DFT results

DD-r2SCANH gives neutral antisite Te on the Cd sublattice (Te(Cd)) (site 4 of 5) in Cd₅ZnS₃Te₃ in Cm, monoclinic (36-atom supercell) a computed widest DOS gap near the Fermi level E_F of 1.533 eV and a computed E_LUMO − E_HOMO of 1.533 eV.

DD-RSH-CAM gives K at the Na position (K(Na)) in NaVO₂F₂ in P2₁, monoclinic (1/4 substitution) a computed widest DOS gap near the Fermi level E_F of 6.276 eV and a computed E_LUMO − E_HOMO of 6.276 eV.